Simulation summary

gas-phase reaction VO(OH)3 → VO(OH)2 + OH by PBE0-D3(BJ) → V-O distance to the leaving ligand in the reactant 1.764 Å, total Wiberg-Mayer bond order to the leaving ligand 0.95, relaxed force constant of the bond that breaks 410 N/m, Bader charge on the leaving ligand in the reactant -0.51 e, electronic dissociation energy to unrelaxed fragments 422 kJ/mol